optB86b-vdW on r2SCAN geometries gives Mn diffusion by exchange with a vacancy in trigonal CW<sub>2</sub> (P-31m) (occupying the W lattice site, associated with a missing W atom) (remark: the same calculation in r2SCAN missed its lab check; a lower path may be missing) a diffusion activation energy at constant vacancy concentration of 2.42 eV. RPBE on r2SCAN geometries gives Nb diffusion by exchange with a vacancy in tetragonal Al<sub>3</sub>Ti (I4/mmm) (starting from Nb_Al + V_Al, lowest-energy pair with Nb moved to the Ti site) (remark: the same calculation in r2SCAN missed its lab check) a diffusion activation energy at constant vacancy concentration of 0.97 eV. r2SCAN predicts that W diffusion by exchange with a vacancy in hexagonal AlCTi<sub>2</sub> (P6<sub>3</sub>/mmc) (starting from W_Al + V_Al, lowest-energy pair with W moved to the Ti site) (remark: this method missed its lab check) has a diffusion activation energy at constant vacancy concentration of 0.81 eV. optB86b-vdW on r2SCAN geometries predicts that La diffusion by exchange with a vacancy in trigonal NTa<sub>2</sub> (P-31m) (occupying the Ta lattice site, associated with a missing Ta atom) (remark: the same calculation in r2SCAN missed its lab check) has a diffusion activation energy at constant vacancy concentration of 3.25 eV.